Task: estimate the PET-OMat, Reuss's bound at 300 K (on a structure that the potential relaxed and DFT didn't) result for Y2CoCH2 (Immm).
Answer: Reuss bulk modulus at 300 K by a learned potential 93 GPa

Task: estimate the PET-OMAD, Reuss's bound at 300 K (on a structure that the potential relaxed and DFT didn't) result for orthorhombic CdAg (Pnma).
Answer: Reuss bulk modulus at 300 K by a learned potential 84 GPa

Task: estimate the a learned potential, Reuss's bound at 300 K, on a structure that the potential relaxed and DFT didn't result for tetragonal InPd2Tb2 (P4/mbm).
Answer: Reuss bulk modulus at 300 K by a learned potential 93.1 GPa

Task: estimate the a learned potential, Reuss's bound at 300 K, on a structure that the potential relaxed and DFT didn't result for LiLa3Sb2Te2 (P4/mmm).
Answer: Reuss bulk modulus at 300 K by a learned potential 51.1 GPa

Task: estimate the PET-OMat, Reuss's bound at 300 K (on a structure that the potential relaxed and DFT didn't) result for NdOsRhB2 (Fdd2).
Answer: Reuss bulk modulus at 300 K by a learned potential 191 GPa

Q: What does a learned potential, Reuss's bound at 300 K, on a structure that the potential relaxed and DFT didn't give for cubic Sc2CuS4 (Fd-3m)?
A: The Reuss bulk modulus at 300 K by a learned potential is 80.1 GPa.

Task: estimate the a learned potential, Reuss's bound at 300 K, on a structure that the potential relaxed and DFT didn't result for orthorhombic NiVP (Pnma).
Answer: Reuss bulk modulus at 300 K by a learned potential 204.5 GPa

Q: What does PET-OMAD, Reuss's bound at 300 K (on a structure that the potential relaxed and DFT didn't) give for half-Heusler FeTaSb?
A: The Reuss bulk modulus at 300 K by a learned potential is 174 GPa.

Q: What does a learned potential, Reuss's bound at 300 K, on a structure that the potential relaxed and DFT didn't give for cubic InNi4Li (F-43m)?
A: The Reuss bulk modulus at 300 K by a learned potential is 122.2 GPa.

Task: estimate the a learned potential, Reuss's bound at 300 K, on a structure that the potential relaxed and DFT didn't result for Y4Sb3 (I-43d).
Answer: Reuss bulk modulus at 300 K by a learned potential 72.1 GPa

Q: What does PET-OMat, Reuss's bound at 300 K (on a structure that the potential relaxed and DFT didn't) give for K2LiVF6 (Fm-3m)?
A: The Reuss bulk modulus at 300 K by a learned potential is 35 GPa.

Q: What does PET-OMAD, Reuss's bound at 300 K, on a structure that the potential relaxed and DFT didn't give for tetragonal Pd2LiSi2 (I4/mmm)?
A: The Reuss bulk modulus at 300 K by a learned potential is 82.1 GPa.

Task: estimate the a learned potential, Reuss's bound at 300 K, on a structure that the potential relaxed and DFT didn't result for YGeB (I41md).
Answer: Reuss bulk modulus at 300 K by a learned potential 116.9 GPa

Q: What does PET-OMAD, Reuss's bound at 300 K (on a structure that the potential relaxed and DFT didn't) give for orthorhombic AgNa2P (Cmcm)?
A: The Reuss bulk modulus at 300 K by a learned potential is 28 GPa.

Task: estimate the a learned potential, Reuss's bound at 300 K, on a structure that the potential relaxed and DFT didn't result for hexagonal HgZr2C (P63/mmc).
Answer: Reuss bulk modulus at 300 K by a learned potential 129.2 GPa